Computed values

formula  space group  system  method  remark  result
PdSr  Cmcm  -  r2SCAN meta-GGA  -  λ⟨ω²⟩ 12.6 meV²; ω$_{log}$ (r2SCAN, with any SOC correction) 9.3 meV
Mg$_2$Sc$_2$Zn  I4/mmm  -  r2SCAN+rVV10, with independent particles  -  thin-film extinction coefficient (k) at λ = 248 nm 2.02; refractive index n of the film at 248 nm 1.58
As$_2$Ba$_2$MnO$_2$Zn$_2$(102) surface  I4/mmm  -  r2SCAN meta-GGA  -  surface formation energy 0.76 J/m^2
In$_2$S$_5$Zn$_2$  R3m  -  optB86b-vdW  -  net spin moment 0.00 μB/atom
Mn3Nb6O11  P-3m1  -  r2SCAN+U  without scattering by spins  lattice thermal conductivity along the a axis at 300 K from the Boltzmann transport equation with r2SCAN+U 13.09 W/m-K; r2SCAN+U phonon thermal conductivity in the b direction at 300 K from the Boltzmann transport equation 13.09 W/m-K; κ$_L$ along c at 300 K (r2SCAN+U, phonon BTE) 11.02 W/m-K; r2SCAN+U Boltzmann-transport lattice thermal conductivity κ$_l$ along the highest-κ direction at 300 K 13.09 W/m-K; average κ$_L$ at 300 K without isotope scattering (r2SCAN+U, phonon BTE) 12.41 W/m-K
NO$_3$Zr$_8$  P2/m  -  r2SCAN meta-GGA  -  theoretical density 6.88 g/cm3; energy above the convex hull of competing phases 17 meV/atom; energy of cohesion 6.72 eV per atom; Fermi-level density of states 0.45 per eV per atom
LiSb4Te7  P3m1  -  r2SCAN+rVV10, from the Fermi surface  -  mean plasma frequency 1.48 eV
F$_4$Te  P2$_1$2$_1$2$_1$  -  HSE06+D3  -  calculated bandgap energy 5.61 eV
Cr$_2$Te$_4$Ti(20$\bar{1}$) surface  C2/m  -  r2SCAN meta-GGA  -  vacuum work function 4.68 eV
AlFe$_3$Mn$_4$  Immm  -  r2SCAN meta-GGA  -  shear modulus G 71 GPa; elastic modulus (E) 175 GPa
Na2CuFeO4  P2/m  -  r2SCAN+U  -  V/N 10.3 A^3/atom
BCa$_3$O$_3$P  P6$_3$/mmc  temperature: 600, carriers: electrons, doping: 19  r2SCAN meta-GGA  -  second-best-axis μ$_n$ at 600 K computed with AMSET 4 cm²/(V s); ratio of POP to total scattering rate for electrons in the pristine crystal at T = 600 K 98 %; intrinsic electron–polar-phonon scattering rate at 600 K 444.3 per ps; electron drift mobility μ computed using AMSET at a carrier density of 10¹⁹ cm⁻³ and 600 K 3 cm²/(V s); AMSET n-type conductivity at 600 K for n = 10¹⁹ cm⁻³ 5 S/cm; maximum n-type power factor along the best axis at 600 K (AMSET) 7.2 μW/(cm K²)
AgSbSe$_2$  R$\bar{3}$m  -  r2SCAN+rVV10  -  net spin moment 0.00 μB/atom
HgSe$_4$SnTl$_2$  I$\bar{4}$2m  -  r2SCAN+rVV10  -  net spin moment 0.00 μB/atom
InAsSe  Pnma  (001) surface  r2SCAN+rVV10  -  surface formation energy 0.53 J/m^2
ilmenite-type MnO$_3$Sn  -  -  r2SCAN meta-GGA  -  largest atomic magnetic moment 4.16 Bohr magnetons; magnetization 0.00 T; energy of the lowest non-ferromagnetic order relative to the ferromagnetic state -20 meV per magnetic atom
MnTa  Pm$\bar{3}$m  -  r2SCAN+DMFT at 600 K with a fixed double counting, paramagnetic, with an assumed rate for phonons  with mostly assumed scattering  dc resistivity ρ at T = 600 K (DMFT) 32 μΩ·cm; Seebeck coefficient S of the paramagnetic phase at T = 600 K from DMFT 0.0 μV/K
Hf$_2$Sb$_3$Sn  P$\bar{4}$m2  -  r2SCAN+rVV10  -  shear modulus G 48 GPa; elastic modulus (E) 123 GPa
Ge4Se3S  Pmn21  -  r2SCAN+rVV10  -  ΔH$_f$ -0.18 eV per atom
BaO$_4$Sn$_3$  P$\bar{6}$2c  -  r2SCAN meta-GGA  -  net spin moment 0.00 μB/atom
AcPt$_3$  Pm$\bar{3}$m  -  r2SCAN meta-GGA  -  root mean square Fermi velocity 5.95 10⁵ m/s; ħω_p,a 5.01 eV; plasma energy along the b direction 5.01 eV; intraband plasma frequency for c-axis polarisation 5.01 eV
As$_5$Cu$_6$Sr$_2$  I4/mmm  -  r2SCAN meta-GGA  -  net spin moment 0.00 μB/atom
Ba$_2$O$_3$Zn  C2/c  -  r2SCANh  -  calculated bandgap energy 4.29 eV
GeO$_8$Zr$_3$  I$\bar{4}$2m  -  r2SCAN meta-GGA  -  a-axis lattice thermal conductivity at 300 K (r2SCAN, phonon BTE) 4.76 W/m-K; phonon thermal conductivity along b at 300 K from r²SCAN Boltzmann transport calculations 4.76 W/m-K; lattice contribution to the c-axis thermal conductivity at 300 K from Boltzmann transport theory at the r2SCAN level 3.77 W/m-K; phonon mean free path at which the normalized cumulative κ$_L$ reaches 0.5 (BTE with r2SCAN, T = 300 K) 9.4 nm; directionally averaged lattice thermal conductivity κ$_l$ at 300 K for a monoisotopic composition (Peierls–Boltzmann equation, r2SCAN) 4.46 W/m-K; r2SCAN BTE 4ph share of heat-carrying phonon scattering at T = 300 K 10.1 %